Calculated properties

- Hf3CN2 [C2/m], P substituting for C, 1 in 5: PET-OMat-S (machine-learned potential) energy of substitution 1.69 eV
- 3C-SiC [F-43m], substitutional Sb impurity at the Si site, site fraction 1/27: PW91 (remark: doubtful: it includes the strain energy of another functional's geometry) energy of substitution 4.39 eV
- ScB3O6 [C2], Mg substituting for Sc, 1 in 4: DFT-r2SCAN energy of substitution 4.92 eV
- ordered Sn0.5Si0.5S2 [P-4m2], substitutional As impurity at the S site (next to 2 Si), site fraction 1/16: PBE+D3(BJ) (remark: doubtful) energy of substitution 1.70 eV
- CaF2-type CoSi2, substitutional Ge impurity at the Si site, site fraction 1/16: DFT (LDA) (remark: doubtful: it includes the strain energy of another functional's geometry) energy of substitution 0.82 eV
- SbNbTe4 [P2/m], substitutional Mo impurity at the Nb site, site fraction 1/4: DFT-PBE (remark: doubtful: it includes the strain energy of another functional's geometry) energy of substitution 1.21 eV
- Al2PAs [R3m], Ge substituting for Al (next to 1 As and 3 P), 1 in 14: DFT-r2SCAN energy of substitution 2.32 eV
- ordered SnS1.5Se0.5 [Ima2], substitutional As impurity at the Se site, site fraction 1/4: PET-OMat-S (machine-learned potential) energy of substitution 1.42 eV
- intermetallic Li6LaYBi4 [P2/m], substitutional Sb impurity at the Bi site (next to 2 La, 7 Li and 1 Y), site fraction 1/8: SevenNet-l3i5 (machine-learned potential) energy of substitution -0.46 eV
- magnesium manganese oxide (MgMnO2) [C2/m], substitutional Cr impurity at the Mn site, site fraction 1/8: DFT-PBEsol (remark: doubtful) energy of substitution 0.38 eV
- InGa3TeSe3 [P3m1], substitutional Sb impurity at the Se site (site 2 of 3), site fraction 1/12: DFT (LDA) (remark: doubtful: it includes the strain energy of another functional's geometry) energy of substitution 1.93 eV
- SnGe [P3m1], Pb substituting for Ge (site 1 of 3), 1 in 12: DFT-PBEsol energy of substitution 0.53 eV
- rhombohedral Sb2Te3 [R-3m], substitutional Se impurity at the Te site (3-fold site), site fraction 1/21: revTPSS (remark: doubtful: it includes the strain energy of another functional's geometry) energy of substitution -0.16 eV
- InGa2PAs2 [P3m1], Pb substituting for In, 1 in 4: DFT-r2SCAN energy of substitution 1.64 eV
- hafnium zirconium tantalum selenide (HfZrTaSe6), substitutional Sb impurity at the Se site (next to 2 Ta and 1 Zr) in a sheet, site fraction 1/18: DFT-PBEsol energy of substitution 1.83 eV
- pyrochlore Pb2Ta2O7 [Fd-3m], substitutional F impurity at the O site (4-fold site), site fraction 1/28: DFT-PBEsol (remark: doubtful: it includes the strain energy of another functional's geometry) energy of substitution -0.71 eV